Simulation summary

Calculations on Zr11TiO24 (space group P1) with DFT (r2SCAN) yield a largest squared coupling factor of the thickness-shear mode of 3.7 %, a max. clamped-film piezoelectric constant e31,f of 2.30 C/m2 and a max. harvester FoM e31,f²/ε of 19.0 GPa.
With DFT (r2SCAN), we obtain for Ra7BaPt (space group I4mm) an α²F-weighted log-average phonon energy from r2SCAN of 4.0 meV and a r2SCAN-calculated λ × mean-squared phonon energy of 3 meV².
With DFT (r2SCAN), we obtain for BaNi2Ge (space group R-3m) an electron-phonon resistivity at 300 K of 20 μΩ cm.
With an optimally tuned hybrid (PBE-based), we obtain for CsGe2Br5 (space group Cm) a tuned fraction of short-range exact exchange of 42.2 % and a Wannier spread Ω of the orbital used for tuning of 1.82 Å².